Simulation summary

Q: What does r²SCAN give for the (110) surface of Ti2NbCN2 (I4mm) (8.6 Å film)?
A: The density of states within about 0.2 eV of the Fermi level is 0.379 states/eV per atom.

Task: estimate the r²SCAN result for a monoclinic Cu₂CdSiSe₃Te(010) slab (Cm) (8.2 Å film).
Answer: theoretical smallest direct gap 1.678 eV

Q: What does r²SCAN give for a neutral As_Bi center in orthorhombic SrBiAs (Cmcm) (30-atom cell, from the pure elements) (remark: doubtful: the cells may differ in a second way, such as a distortion that only some of them made, so their differences needn't come from the stated change)?
A: The formation energy is -0.1 eV.

Task: estimate the r²SCAN result for a neutral Fᵢ center in rhombohedral FrOsF₆ (R3̄) (24-atom cell, from the pure elements) (remark: doubtful: it includes the strain energy of another functional's geometry).
Answer: formation energy 1.0 eV

Q: What does r²SCAN give for a tetragonal Li₆S₂Se(101) slab (I4/mmm) (7.9 Å film) (remark: doubtful: it includes the strain energy of another functional's geometry)?
A: The surface energy is 0.5 J/m².

Task: estimate the r²SCAN result for trigonal Y₃AuAl₃Ge₂ (P31m).
Answer: density of states within about 0.4 eV of the Fermi level 0.413 states/eV per atom

Task: estimate the revTPSS result for monoclinic ordered Ta₀.₅Nb₀.₅As₂ (P2/m) (remark: doubtful: it includes the strain energy of another functional's geometry).
Answer: formation energy -0.6 eV per atom

Q: What does PET-OMat-S (machine-learned potential) give for tetragonal PdNi₂Si₂ (P4/mbm)?
A: The shear modulus (Hill average) is 67.68 GPa, the Young's modulus (Hill average) is 181.0 GPa, the elastic constant C11 is 291.9 GPa, the elastic constant C12 is 135.9 GPa, the elastic constant C13 is 140.9 GPa and the elastic constant C33 is 254.5 GPa.

Task: estimate the GGA-PBEsol result for ZrNb2CrC4 (R3m).
Answer: bulk modulus 281 GPa

Task: estimate the GGA-PBEsol result for a Mo_Ru center in CsCl-type VRu (1 in 16).
Answer: density of states within about 0.4 eV of the Fermi level 1.379 states/eV per atom

Q: What does HSE06 give for Mn substituting for Zr in La2Zr2O7 (Fd-3m) (1 in 8)?
A: The substitution energy is 6.3 eV.

Q: What does PET-OMat-S (machine-learned potential) give for a tetragonal AuZn₄Ga(110) slab (P4/mmm) (4.8 Å film)?
A: The surface energy is 0.4 J/m².

Task: estimate the HSE06 result for a neutral Vac_O center (site 2 of 5) in orthorhombic TaVO₅ (Pmc2₁) (28-atom cell).
Answer: theoretical widest gap near the Fermi level 1.238 eV, theoretical gap between filled and empty levels 0.000 eV, net spin moment of the cell 2 μB and largest spin moment on one atom 0.435 μB

Task: estimate the GGA-PBEsol result for trigonal CoPdNi₄ (P3m1).
Answer: formation energy 0.1 eV per atom

Task: estimate the GGA-PBEsol result for a hexagonal AuGa(101̄0) slab (P6₃/mmc) (10.0 Å film).
Answer: surface energy 0.8 J/m²

Task: estimate the r²SCAN result for a Mg_Ga center in tetragonal ordered In₀.₇₅Ga₀.₂₅Sb (P4̄m2) (1 in 4).
Answer: lattice constant a 4.600 Å, lattice constant c 12.80 Å, mean distance from the doped site to its 4 nearest neighbours 2.797 Å and change in volume per atom 0.323 %

Q: What does r2SCAN+D3(BJ) give for P substituting for Se (site 3 of 4) in NbSn4S6Se4 (P3m1) (1 in 12)?
A: The lattice constant a is 3.656 Å, the lattice constant c is 30.28 Å, the mean distance from the doped site to its 3 nearest neighbours is 2.584 Å and the change in volume per atom is -0.511 %.

Q: What does r²SCAN give for a Pb_As center in filled skutterudite LaRu₄As₁₂ (1 in 24)?
A: The substitution energy is 1.7 eV.

Task: estimate the HSE06+D3 result for a sheet of SrO4Cl2 (Ccce) (1 layer).
Answer: cleavage energy 0.2 J/m²

Task: estimate the r2SCAN+rVV10 result for a Ni_Ir center in a sheet of IrSF (1 in 12) (remark: doubtful).
Answer: work function 5.3 eV

Q: What does OFR2 give for a Se_Ag center in delafossite AgInO₂ (R3̄m) (1 in 16)?
A: The net spin moment of the cell is 1 μB and the largest spin moment on one atom is 0.299 μB.

Task: estimate the HSE06 result for a cubic TiSe₂(001) slab (Fd3̄m) (12.6 Å film).
Answer: ionization energy 5.7 eV

Q: What does r2SCAN+SOC give for cubic PtSi₂ (Fm3̄m)?
A: The density of states within about 0.4 eV of the Fermi level is 0.257 states/eV per atom.

Task: estimate the r²SCAN result for a Zr_Hf center in trigonal HfNiAuAl (P3̄m1) (1 in 8).
Answer: lattice constant a 4.243 Å, lattice constant c 8.346 Å, mean distance from the doped site to its nearest neighbour 2.535 Å and change in volume per atom 0.196 %

Task: estimate the LDA result for a neutral Hf_Nb center in trigonal Hf₃NbC₂Si₂ (P3m1) (32-atom cell, from the pure elements) (remark: doubtful: it includes the strain energy of another functional's geometry).
Answer: formation energy -0.6 eV

Q: What does LDA give for beta-RbSiH₃?
A: The theoretical widest gap near the Fermi level is 1.907 eV and the theoretical gap between filled and empty levels is 1.907 eV.

Task: estimate the HSE06 result for the (100) surface of Ti2Ag (I4/mmm) (7.3 Å film).
Answer: work function 3.4 eV

Q: What does GW (G₀W₀@r2SCAN) give for a neutral V_O center (site 1 of 3) in monoclinic AgInSe₂O₈ (C2/m) (36-atom cell)?
A: The theoretical widest gap near the Fermi level is 4.005 eV and the theoretical gap between filled and empty levels is 4.005 eV.

Task: estimate the GGA-PBEsol result for a Sc_Zr center in orthorhombic BaZrO₃ (Imma) (1 in 8).
Answer: lattice constant a 5.906 Å, lattice constant b 8.346 Å, lattice constant c 5.913 Å, mean distance from the doped site to its 6 nearest neighbours 2.105 Å and change in volume per atom -0.014 %

Task: estimate the HSE06 result for a Ge_Ga center in orthorhombic ScIrGa (Pnma) (1 in 8).
Answer: density of states within about 0.4 eV of the Fermi level 0.392 states/eV per atom

Task: estimate the r²SCAN result for a (110) thin film of Hf₂RhZn (about 9 Å thick, with Cu for the outermost Rh).
Answer: work function 4.3 eV

Task: estimate the GGA-PBEsol result for HfAuZn4 (P6/mmm).
Answer: density of states within about 0.4 eV of the Fermi level 0.356 states/eV per atom